First-principles data

| Formula | System | Method | Remark | Result |
|---|---|---|---|---|
| clean surface of InGaZnO4 in the amorphous phase | surface O atom (bonded to Ga, Zn and In, and to Hf of the adsorbate; 1.7 Å below the adsorbate-free surface's top heavy atom) beside intact adsorbed Hf(NMe2)4, areal coverage of 0.86 per square nanometer | r2SCAN+rVV10 | one small patch, and a learned potential made the glass; partly dissociated, with a bond stretched by over 18% | bond distance R(O–Ga) 1.95 Å; bond distance R(O–Zn) 1.99 Å; bond distance R(O–In) 2.27 Å; surface–adsorbate O–Hf bond length 2.27 Å |
| clean (010) surface of β-Ga2O3 | surface O atom (bonded to Ga, and to Mo of the adsorbate; 0.4 Å above the adsorbate-free surface's top heavy atom) beside the adsorbed product of the step MoO2Cl2 → MoO2Cl* + Cl*, areal coverage of 0.73 per square nanometer | r2SCAN+rVV10 | the surface is metastable, as it has a lower form; the product may have lower forms | bond distance R(O–Ga) 1.85 Å; surface–adsorbate O–Mo bond length 1.84 Å |